## Ge2SSe3 in P-3m1
rVV10 results
near-Fermi-level density of states (DOS, window half-width ≈ 0.4 eV): 0.428 states/eV per atom
VRH shear modulus G: 15.46 GPa
Young's modulus (Voigt–Reuss–Hill average): 40.68 GPa
C11: 100.4 GPa
C12: 39.33 GPa
C13: 24.60 GPa

## Ca4RuIr3Ga2Si2 in Fmm2
r²SCAN results
near-Fermi-level density of states (DOS, window half-width ≈ 0.4 eV): 0.361 states/eV per atom
maximum phonon frequency at Γ (simulation cell): 383.7 1/cm
excess enthalpy over a mechanical mixture of P4mm Ca2Ir2GaSi and P4mm Ca2Ru2GaSi: -13.31 meV per atom